PBEsol on HSE06 geometries predicts that the (C_{Si}–F_{O}) defect complex in low quartz (silicon dioxide) (charge 0, spin 1/2, about C1 symmetry, nucleus: Si with 4 O at 1.61 to 1.64 Å, 2.67 Å from the atom with the most spin) (remark: the isotropic part lacks core polarization) has a ²⁹Si isotropic hyperfine coupling constant of -18.2 MHz and an axial component b of the ²⁹Si hyperfine tensor (A∥ = a + 2b) of -2.19 MHz.